GGA-PBEsol predicts that Sc2HfLi (space group P4/mmm, no. 123) has a density of states within about 0.2 eV of the Fermi level of 1.234 states/eV per atom, a mean Fermi velocity of 2.052 10⁵ m/s, a shear modulus (Hill average) of 23.13 GPa, a Young's modulus (Hill average) of 58.40 GPa, an elastic constant C11 of 107.2 GPa and an elastic constant C12 of 13.37 GPa.
TM gives Au3BiTe4 (space group C2/m) (on the lattice of Ag3BiTe4) a density of states within about 0.2 eV of the Fermi level of 0.337 states/eV per atom.
r²SCAN gives HfZr3CN3 (space group Pm-3m) a density of states within about 0.2 eV of the Fermi level of 0.277 states/eV per atom.
LDA predicts that BaRhSi2 (space group R-3m, no. 166) has a density of states within about 0.2 eV of the Fermi level of 0.683 states/eV per atom and a mean Fermi velocity of 3.884 10⁵ m/s.
WC gives MoRhAl (space group I4mm) a density of states within about 0.2 eV of the Fermi level of 0.624 states/eV per atom and a mean Fermi velocity of 2.935 10⁵ m/s.
r2SCAN+rVV10 gives ordered Hf0.75Zr0.25N (space group Cmmm, no. 65) a density of states within about 0.2 eV of the Fermi level of 0.300 states/eV per atom.
LDA gives ZrTiPtSe6 (space group P3m1, no. 156) a density of states within about 0.2 eV of the Fermi level of 0.238 states/eV per atom.
HSE06+D3(BJ) predicts that Hf2TaSe4Te2 (space group P3m1) (+1% uniaxial strain along [1-100], other dimensions held) has a density of states within about 0.2 eV of the Fermi level of 0.302 states/eV per atom, an energy relative to the unstrained cell of 0.808 meV/atom and a uniaxial stress, positive in tension of 1.134 GPa.
LDA gives AuAg4Sn (space group C2/m) a density of states within about 0.2 eV of the Fermi level of 0.281 states/eV per atom.
r2SCAN+D3(BJ)-ATM gives Zr4InN2S (space group P-6m2, no. 187) (in the unit cell of Zr4InC2S) a density of states within about 0.2 eV of the Fermi level of 0.406 states/eV per atom.
r2SCAN+SOC gives IrIn2 (space group C2/m) (+4.5% biaxial strain in the (001) plane, other dimensions held) a density of states within about 0.2 eV of the Fermi level of 0.497 states/eV per atom.
HSE gives Hf2WRu (space group P4/mmm, no. 123) a density of states within about 0.2 eV of the Fermi level of 0.631 states/eV per atom and a mean Fermi velocity of 6.212 10⁵ m/s.
HSE gives Zr4InC2S (space group P-6m2, no. 187) a density of states within about 0.2 eV of the Fermi level of 0.174 states/eV per atom.
GGA-PBEsol predicts that Tl4IrO4 (space group C2/m) (remark: doubtful: two programs disagree under PBEsol) has a density of states within about 0.2 eV of the Fermi level of 0.492 states/eV per atom.
GGA-PBEsol predicts that InB4N3P2 (space group Cm, no. 8) has a density of states within about 0.2 eV of the Fermi level of 0.131 states/eV per atom.
vdW-DF predicts that AlGeTe2 (space group R-3m, no. 166) (in the unit cell of InGeTe2) has a density of states within about 0.2 eV of the Fermi level of 0.511 states/eV per atom and a mean Fermi velocity of 6.176 10⁵ m/s.